B3LYP run on orthorhombic Sr4SiGeO8 (space group #22) finished: volume per atom = 16.0 Å^3/atom